DFT results

Within r2SCAN molecular dynamics, one impact of a neutral 50 eV Xe atom on fluorinated m-HfO$_{2}$(-111) (18.3 F/nm²) (incident along the normal, on a line that passes 1.14 Å from F 1.0 Å above the top and 1.30 Å from Hf 0.5 Å below the top, slab at 0 K, depths below the host's highest atom, negative above it) (remark: one trajectory, not a mean) is found to have a kinetic energy of the substrate at t = 1.3 fs of 0.00 eV, a kinetic energy of the substrate at t = 8.9 fs of 0.00 eV, a kinetic energy of the substrate at t = 16.5 fs of 0.03 eV, a kinetic energy of the substrate at t = 24.3 fs of 0.89 eV, a kinetic energy of the substrate at t = 32.6 fs of 5.13 eV and a kinetic energy of the substrate at t = 41.6 fs of 5.78 eV.
One impact of a neutral 25 eV Ar atom on ML WS$_{2}$ (incident along the normal, aimed at a point 0.1 Å from the middle of the widest gap between the top atoms, on a line that passes 1.73 Å from S at the top and 1.87 Å from S at the top, slab at 0 K, depths below the host's highest atom, negative above it) was studied in r2SCAN molecular dynamics (remark: one trajectory, not a mean), where its kinetic energy of the substrate at t = 1.2 fs equals 0.00 eV, its kinetic energy of the substrate at t = 7.1 fs equals 0.00 eV, its kinetic energy of the substrate at t = 13.1 fs equals 0.01 eV, its kinetic energy of the substrate at t = 19.3 fs equals 0.21 eV, its kinetic energy of the substrate at t = 26.5 fs equals 1.67 eV and its kinetic energy of the substrate at t = 39.7 fs equals 3.88 eV.
One impact of a neutral 25 eV F atom on self-standing graphene sheet (incident along the normal, aimed at a point 0.1 Å from the highest C atom, on a line that passes 0.10 Å from C at the top and 1.36 Å from C at the top, slab at 0 K, depths below the host's highest atom, negative above it) was studied in r2SCAN molecular dynamics (remark: one trajectory, not a mean), where its kinetic energy of the substrate at t = 63.1 fs equals 7.80 eV, its kinetic energy of the substrate at t = 103.6 fs equals 12.17 eV and its kinetic energy of the substrate at t = 144.6 fs equals 14.20 eV.
Within r2SCAN molecular dynamics, one impact of a neutral 25 eV Kr atom on initially bare Si(100), with buckled dimers (p(2×2)), after adding 13.5 F per nm² (incident along the normal, on a line that passes 0.72 Å from F 1.0 Å above the top and 1.81 Å from Si 0.2 Å below the top, slab at 0 K, depths below the host's highest atom, negative above it) (remark: the total energy wasn't well conserved; one trajectory, not a mean) is found to have a kinetic energy of the substrate at t = 583 fs of 6.11 eV and a kinetic energy of the substrate at t = 667 fs of 4.71 eV.
One impact of a neutral 4 eV Xe atom on bare Pt(111) (incident at 45° from the normal, on a line that passes 0.89 Å from Pt at the top and 1.11 Å from Pt at the top, slab at 0 K, depths below the host's highest atom, negative above it) was studied in r2SCAN molecular dynamics (remark: one trajectory, not a mean), where its kinetic energy of the substrate at t = 400.4 fs equals 0.77 eV.
Within r2SCAN molecular dynamics, one impact of a neutral 35 eV Ar atom on unsupported monolayer h-BN (incident along the normal, aimed at a point 0.1 Å from the highest B atom, on a line that passes 0.10 Å from B at the top and 1.38 Å from N at the top, slab at 0 K, depths below the host's highest atom, negative above it) (remark: one trajectory, not a mean) is found to have a kinetic energy of the substrate at t = 1 fs of 0.00 eV, a kinetic energy of the substrate at t = 6 fs of 0.00 eV, a kinetic energy of the substrate at t = 11 fs of 0.01 eV, a kinetic energy of the substrate at t = 16.3 fs of 0.46 eV, a kinetic energy of the substrate at t = 21.1 fs of 6.99 eV and a kinetic energy of the substrate at t = 24.5 fs of 15.47 eV.
Within r2SCAN molecular dynamics, one impact of a neutral 25 eV Ne atom on ML MoS$_{2}$ (incident along the normal, on a line that passes 1.44 Å from S at the top and 1.89 Å from S at the top, slab at 0 K, depths below the host's highest atom, negative above it) (remark: one trajectory, not a mean) is found to have a kinetic energy of the substrate at t = 0.8 fs of 0.00 eV, a kinetic energy of the substrate at t = 5 fs of 0.00 eV, a kinetic energy of the substrate at t = 9.3 fs of 0.01 eV, a kinetic energy of the substrate at t = 13.7 fs of 0.19 eV, a kinetic energy of the substrate at t = 16.6 fs of 0.74 eV and a kinetic energy of the substrate at t = 18.7 fs of 1.44 eV.
Within r2SCAN molecular dynamics, one impact of a neutral 50 eV Ar atom on Mo(110) covered by a half-monolayer O adlayer in threefold hollows, (2×1) periodicity (incident at 75° from the normal, on a line that passes 1.77 Å from O 1.1 Å above the top and 0.94 Å from O 1.1 Å above the top, slab at 0 K, depths below the host's highest atom, negative above it) (remark: one trajectory, not a mean) is found to have a kinetic energy of the substrate at t = 153.8 fs of 2.05 eV and a kinetic energy of the substrate at t = 196.4 fs of 2.86 eV.